Simulation summary

We ran r²SCAN+rVV10 on the reaction Al* + F* + Sn(acac)2(g) → Al(acac)* + SnF(acac)(g) at a top Al atom (originally bonded to 5 F) on non-crystalline AlF₃ (1.39 nm² slab cell) (remark: not checked against measurements; one site of one small amorphous model) and found that its reaction energy of the ligand's uptake is -0.70 eV.
When the reaction Zr(hfac)2* + F* + Hhfac(g) → Zr(hfac)3* + HF(g) at a top Zr atom (originally bonded to already come out onto the surface, 6.4 Å from its site, and has 6 F) on fluorinated m-ZrO₂(-111), F areal density 18.0 × 10¹⁴ cm⁻² (rebuilt surface, 1.33 nm² simulation cell) is calculated with rev-vdW-DF2//r²SCAN+rVV10 (remark: not checked against measurements; crowded by its periodic images; the surface has many rebuilt forms, and lower ones may exist; the surface is metastable, as it has a lower form), the reaction energy of the ligand's uptake is 0.10 eV.
When the reaction ZnCl2* + PEt3(g) → ZnCl2(PEt3)* at a top Zn atom (originally bonded to 3 O) on clean (10-10) facet of wurtzite-structure ZnO (1.34 nm² slab cell) is calculated with HSE06-D3(BJ)//r²SCAN+rVV10 (remark: not checked against measurements; a state may be metastable), the reaction energy of the ligand's uptake is -1.79 eV.
When the reaction In(CF3COO)2* + CF3COOH(g) → In(CF3COO)3* + H* (on O) at a top In atom (originally bonded to 5 O) on clean In₂O₃(111) surface of the bixbyite phase (1.78 nm² slab cell) is calculated with ωB97M-V//r²SCAN+rVV10 (remark: not checked against measurements; a state may be metastable), the reaction energy of the ligand's uptake is -2.04 eV.